Calculated properties

Crystal; Space group; System; Theory; Remark; Result
B; Pnnm; holes; HSE06 with spin–orbit coupling; -; "S at carrier concentration 1e+18 cm⁻³ and T = 300 K 574 μV K⁻¹; S at carrier concentration 1e+19 cm⁻³ and T = 300 K 377 μV K⁻¹; S at carrier concentration 1e+20 cm⁻³ and T = 300 K 186 μV K⁻¹; S at carrier concentration 1e+21 cm⁻³ and T = 300 K 61 μV K⁻¹"
La3RuI3; P21/m; electrons; r2SCAN with spin–orbit coupling; The undoped crystal's own electrons and holes change the coefficient by 10 μV/K or more up to 10²⁰ per cm³ at 300 K, up to 10²¹ at 600 K and up to 10²¹ at 900 K, and the second set's often at heavier doping and lower temperature too. Those values, of which some even have their sign reversed, hang on the overlap, and on giving electrons and holes the same relaxation time. r2SCAN can close a real gap; "S at carrier concentration 1e+19 cm⁻³ and T = 300 K -3 μV K⁻¹; S at carrier concentration 1e+21 cm⁻³ and T = 300 K -28 μV K⁻¹"
huttonite (thorium silicate); -; negative charge carriers (e⁻); HSE06 with spin–orbit coupling; The electrons are so heavy that they may hop rather than move in bands, which the calculation assumes; "S at carrier concentration 1e+18 cm⁻³ and T = 300 K -757 μV K⁻¹; S at carrier concentration 1e+19 cm⁻³ and T = 300 K -558 μV K⁻¹; S at carrier concentration 1e+20 cm⁻³ and T = 300 K -360 μV K⁻¹; S at carrier concentration 1e+21 cm⁻³ and T = 300 K -166 μV K⁻¹"
ordered Mg0.2Zn0.8S; P3m1, no. 156; negative charge carriers (e⁻); r2SCAN with spin–orbit coupling; -; "S at carrier concentration 1e+18 cm⁻³ and T = 300 K -294 μV K⁻¹; S at carrier concentration 1e+19 cm⁻³ and T = 300 K -118 μV K⁻¹; S at carrier concentration 1e+20 cm⁻³ and T = 300 K -35 μV K⁻¹"